First-principles data

compound & space group & system & functional & result \\
\hline
BaIrAl4Si2 & P4/mmm & - & DFT-r2SCAN & surface energy for the energetically favored orientation and termination 0.35 J/m2; electron work function for the energetically most favorable surface orientation and termination 2.04 eV \\
Ga2AlGe3As3O18 & P312 & (0001) surface, against: GaN & r2SCAN+rVV10 & IE (semilocal DFT) 9.59 eV; EA (semi-local DFT) 6.70 eV \\
Zn12PbSn5Si6P24 & C2 & - & r2SCANh & average volume per atom 21 Å3/atom \\
La2Co14B & P4_2/mnm & - & DFT-r2SCAN & ρ 8.33 g/cm^3; energy relative to the most stable decomposition products 31 meV per atom; energy of cohesion 4.77 eV atom⁻¹; D(E_F) 0.82 per eV per atom \\
Cd2ZnBeTe4(100) surface & Pc & - & DFT-PBEsol & surface energy σ 0.3 J/m2 \\
Sr3CaBi12 & P4/mmm & - & r2SCAN+rVV10 & ρ 9.33 g/cm^3; energy relative to the most stable decomposition products 39 meV per atom; energy of cohesion 2.90 eV atom⁻¹; D(E_F) 0.42 per eV per atom \\
Ca8Ga12O25(O2) & R3m & (11-20) surface & DFT-r2SCAN & surface energy σ 1.3 J/m2 \\
BiIn3Te4(100) surface & I4/mmm & - & r2SCAN+rVV10 & surface energy σ 0.4 J/m2 \\
Cu5Al25TeS39 & P1 & - & derived from HSE06, and from the study of doping limits (r2SCAN+rVV10, against HSE06's band edges) & energy span from the hole-doping limit to the electron-doping limit 0.98 eV \\
BaTaNiSe3 & Cmcm & - & r2SCAN+rVV10 & average volume per atom 22 Å3/atom \\
Bi3SbO8 & P-1 & - & the study of doping limits (r2SCAN, against HSE06's band edges) & p-type doping limit above the VBM 0.74 eV; n-type pinning energy below the CBM 0.22 eV \\
Pd2Ga2Al & P-3m1 & interstitial H & DFT-r2SCAN & binding energy of a single interstitial H atom -0.84 eV; lattice volume expansion due to a single hydrogen interstitial 3.4 Å³; total magnetic moment of the cell with one extra H atom relative to the pristine cell 0.00 Bohr magnetons \\